We ran PET-OMat-S (machine-learned potential) on BaTiN2 (P4/nmm) and found that its energy of formation is -1.32 eV per atom.

When CsNaMgSe2 (#119) is calculated with vdW-DF3-opt2, the energy of formation is -1.25 eV per atom.

We ran rev-vdW-DF2 on TaCu3 (#221) and found that its energy of formation is 0.36 eV per atom.

We ran DFT-PBEsol on Sr6As3I2Cl (#12) and found that its energy of formation is -1.58 eV per atom.